ωB97M-V//ωB97X-D3(BJ) gives the gas-phase dissociative electron attachment e⁻ + i-C4H10 → tBu⁻ + H (parent molecule: isobutane) (remark: not checked against measurements) a thermochemical threshold energy at 0 K of 4.18 eV.
PBE0-D3(BJ)//ωB97X-D3(BJ) gives the gas-phase dissociative ionization e⁻ + SiH(NMe2)3 → Si(NMe2)3⁺ + H + 2 e⁻ (remark: not checked against measurements) a thermochemical threshold energy at 0 K of 8.77 eV.